| crystal | space group | case | functional | E_surf [J/m²] |
|---|---|---|---|---|
| Cs2MoOF5 | I4mm | (100) surface, 6.4 Å film | PBEsol | 0.11 |